Computed values

Within PBEsol, the Sb_Cd defect (site 3 of 4) in Cd6SSe5 (space group R3, No. 146) (1-in-12 replacement) (remark: doubtful: the moment doesn't fit the electron count, so bands are partly filled on this k-mesh) is found to have a net spin magnetic moment per cell of 0.778 Bohr magnetons and a largest single-site spin moment (m_max) of 0.154 Bohr magnetons.
The (001) surface plane of Li4NH (space group I4_1/a, No. 88) (12.3 Å thick film) was studied in PBE+D4, where its E_vac − E_CBM equals 1.3 eV.
Within AM05, the Bi_Cd defect in ordered Cd0.5Hg0.5S0.5Se0.5 (space group R3m, No. 160) (1-in-7 replacement) (remark: doubtful: it includes the strain energy of another functional's geometry) is found to have an energy of substitution of 1.6 eV.
Within rev-vdW-DF2, the neutral V_Mo defect (site 2 of 2) in TiMo2TaS8 (space group Pmm2, No. 25) (24-site supercell) is found to have a N(E) within ~0.4 eV of E_F of 0.541 states/eV per atom.
The (001) surface of rutile VO2 (space group P42/mnm) (4.2 Å film) was studied in PET-OMat-S (machine-learned potential), where its surface energy γ equals 1.7 J/m2.
Within PBEsol, a neutral C interstitial in ScTaH2 (space group Pmmm) (32-atom cell) is found to have a maximum host-atom displacement of 0.196 angstrom.
Within HSE06@PBE, the (001) surface plane of ordered Sn0.5Ge0.5O2 (space group P2_1/c, No. 14) (7.5 Å thick film) is found to have a calculated min. direct gap of 2.169 eV.
Within vdW-DF, ordered Li2Mg0.5Zn0.5Si0.5Ge0.5O4 (space group Pm, No. 6) is found to have a ΔH_f of -2.4 eV per atom.
Within PBE, the Cu_Pt defect in PtZn2 (space group Fm-3m, No. 225) (1-in-8 replacement) is found to have a cell parameter a of 5.964 angstrom, an average distance from the impurity site to the 8 nearest atoms of 2.556 angstrom and a per-atom volume change ΔV/V_0 of -0.749 %.
The (100) surface plane of ordered GeS0.75Se1.25 (space group C2, No. 5) (10.2 Å thick film) was studied in PBE, where its IP equals 5.7 eV.
Within PET-OMat-S (machine-learned potential), the (111) surface plane of beta-PbF2 (17.0 Å thick film) is found to have a surface energy γ of 0.2 J/m2.
Within r²SCAN, CaCu5-type LaNi5 (space group P6/mmm, No. 191) (remark: doubtful: it includes the strain energy of another functional's geometry) is found to have a ΔH_f of -0.2 eV per atom. In the lab, LaNi5 (P6/mmm) shows a formation enthalpy of -159 kJ/mol (298 K, aluminium solution calorimetry).
Within PBEsol, the Si_Ge defect (next to 4 Ce, 1 Ge, 2 Lu and 2 Mg) in MgCeLuGe2 (space group Cmmm, No. 65) (25% Si substitution) is found to have a net spin magnetic moment per cell of 0.922 Bohr magnetons, a largest single-site spin moment (m_max) of 0.423 Bohr magnetons, a N(E) within ~0.4 eV of E_F of 1.271 states/eV per atom and a degree of spin polarisation around E_F of 39.69 %.
The Li_Pt defect (site 2 of 3) in AgPt3Au2 (space group C2, No. 5) (16.7% Li substitution) was studied in r²SCAN, where its cell parameter a equals 4.926 angstrom, its lattice constant b equals 8.525 angstrom, its lattice parameter c equals 4.886 angstrom, its average distance from the impurity site to the 12 nearest atoms equals 2.816 angstrom and its per-atom volume change ΔV/V_0 equals -1.183 %.
Within MACE-MPA-0 (machine-learned potential), W substituting for Ti in Zr3TiN4 (space group Pm-3m) (1 in 4) is found to have an energy of substitution of 2.9 eV.
Within revTPSS, a sheet of SnCrTe3 is found to have an IP of 4.8 eV.